Calculated properties

beta-gallium(III) oxide (C2/m, no. 12), ($\mathrm{Mg_{Ga}}$–$\mathrm{Zn_{Ga}}$) defect complex, charge 0, spin 1, on the Ga site with 4 O at a mean 1.84 Å and the Ga site with 6 O at a mean 2.00 Å, about C1 symmetry, nucleus: O with 3 Ga at 1.87 to 2.00 Å, 3.97 Å from the atom with the most spin by HSE06 hybrid DFT (remark: the ground state is unsure) → isotropic hyperfine parameter a for ¹⁷O -23.5 MHz, A$_{dip}$(¹⁷O) (A∥ = A$_{iso}$ + 2A_dip) -17.6 MHz, electric quadrupole interaction constant eQV_zz/h of O-17 1.79 MHz, η 0.10, Voronoi spin population of the atom 0.205 electrons, site-projected net spin of s character (PAW sphere) 0.007 electrons
α-Al2O3 (R-3c), F on O's site next to Zr on Al's site, charge +1, spin 1/2, about C1 symmetry, nucleus: O with 3 Al at 1.84 to 1.95 Å and 1 Zr at 2.08 Å, 2.08 Å from the atom with the most spin by r2SCAN on HSE06 geometries (remark: in a test radical the isotropic part was over 25% off the all-electron value) → isotropic hyperfine parameter a for ¹⁷O -4.47 MHz, A$_{dip}$(¹⁷O) (A∥ = A$_{iso}$ + 2A_dip) -4.44 MHz
m-zirconium dioxide, ($\mathrm{Nb_{Zr}}$–$\mathrm{O_{i}}$) defect complex, charge 0, spin 1/2, about C1 symmetry, nucleus: O with 3 Zr at 2.04 to 2.18 Å, 2.56 Å from the atom with the most spin by PBEsol on HSE06 geometries (remark: this charge is never the stable one) → isotropic hyperfine parameter a for ¹⁷O -5.78 MHz, A$_{dip}$(¹⁷O) (A∥ = A$_{iso}$ + 2A_dip) -6.44 MHz, electric quadrupole interaction constant eQV_zz/h of O-17 -0.68 MHz, Voronoi spin population of the atom 0.040 electrons
monoclinic hafnia, ($\mathrm{S_{O}}$–$\mathrm{Si_{Hf}}$) defect complex, charge +1, spin 1/2, on the O site with 4 Hf at a mean 2.20 Å, about C1 symmetry, nucleus: O with 3 Hf at 2.04 to 2.18 Å, 2.74 Å from the atom with the most spin by PBEsol on HSE06 geometries (remark: this charge is never the stable one) → isotropic hyperfine parameter a for ¹⁷O -5.02 MHz, A$_{dip}$(¹⁷O) (A∥ = A$_{iso}$ + 2A_dip) -2.22 MHz, electric quadrupole interaction constant eQV_zz/h of O-17 1.02 MHz, Voronoi spin population of the atom 0.015 electrons
low quartz (silicon dioxide), ($\mathrm{Mg_{Si}}$–$\mathrm{Na_{i}}$) defect complex, charge 0, spin 1/2, about C1 symmetry, nucleus: O with 2 Si at 1.62 Å, 2.6 Å from the atom with the most spin by HSE06 hybrid DFT → isotropic hyperfine parameter a for ¹⁷O -8.83 MHz, A$_{dip}$(¹⁷O) (A∥ = A$_{iso}$ + 2A_dip) -5.86 MHz, electric quadrupole interaction constant eQV_zz/h of O-17 -5.27 MHz, η 0.08, Voronoi spin population of the atom 0.031 electrons, site-projected net spin of s character (PAW sphere) 0.001 electrons
rock salt magnesia, ($\mathrm{Ga_{Mg}}$–$\mathrm{N_{O}}$) defect complex, charge +1, spin 1/2, about C2v symmetry, nucleus: O with 1 Ga at 2.06 Å and 5 Mg at 2.11 to 2.18 Å, 2.88 Å from the atom with the most spin, mean of 4 alike by HSE06 hybrid DFT → isotropic hyperfine parameter a for ¹⁷O -0.33 MHz, A$_{dip}$(¹⁷O) (A∥ = A$_{iso}$ + 2A_dip) -2.11 MHz, electric quadrupole interaction constant eQV_zz/h of O-17 -2.26 MHz, η 0.05, Voronoi spin population of the atom 0.009 electrons, N$_{p}$↑ − N$_{p}$↓ in the atom's PAW sphere 0.009 electrons
hexagonal lanthana (P$\bar{3}$m1, no. 164), ($\mathrm{F_{O}}$–$\mathrm{Va_{O}}$) defect complex, charge -2, spin 3/2, on the O site with 6 La at a mean 2.73 Å and the O site with 4 La at a mean 2.39 Å, about Cs symmetry, nucleus: O with 4 La at 2.30 to 2.48 Å, 4.63 Å from the atom with the most spin by DD-PBE0 on HSE06 geometries (remark: the ground state is unsure) → isotropic hyperfine parameter a for ¹⁷O -1.17 MHz, A$_{dip}$(¹⁷O) (A∥ = A$_{iso}$ + 2A_dip) 1.09 MHz, electric quadrupole interaction constant eQV_zz/h of O-17 -1.28 MHz, Voronoi spin population of the atom 0.123 electrons
tetragonal rutile stannic oxide, $\mathrm{Pd_{Sn}}$, charge +1, spin 1/2, about C2v symmetry, nucleus: O with 1 Pd at 1.95 Å and 2 Sn at 2.27 Å, with the most spin by DD-PBE0 on HSE06 geometries → isotropic hyperfine parameter a for ¹⁷O -56.2 MHz, A$_{dip}$(¹⁷O) (A∥ = A$_{iso}$ + 2A_dip) -115 MHz, electric quadrupole interaction constant eQV_zz/h of O-17 -9.19 MHz, Voronoi spin population of the atom 0.773 electrons